Task: estimate the PBE result for rhodium (111) held at 200 °C.
Answer: d-band center εd -1.98 eV, lowest energy of exchange with the subsurface layer 0.00 eV, C–O stretching frequency of atop CO 2029 cm^-1, desorption T 536 K and CO* coverage 0.75 ML